{"formula": "TiGe", "case": "(001)-oriented film, approximately 9 Å thick, with Zr on the outermost Ti sites", "xc": "MS1", "average DOS within approximately ±0.2 eV of the Fermi level [states/eV per atom]": 0.342}
{"formula": "Pd₂AsTe", "case": "(112̄0)-oriented film, approximately 8 Å thick, with Se on the outermost Te sites", "xc": "r²SCAN", "workfunction [eV]": 5.05}
{"formula": "YCa₈(001)", "sg": "I4/mmm", "case": "10.9 Å thick layer", "xc": "HSE06", "remark": "doubtful", "average DOS within approximately ±0.2 eV of the Fermi level [states/eV per atom]": 0.874}
{"formula": "MgAg2AsS4", "sg": "I-4", "case": "neutral As vacancy, 32-atom cell", "xc": "PBEsol", "average DOS within approximately ±0.4 eV of the Fermi level [states/eV per atom]": 0.331}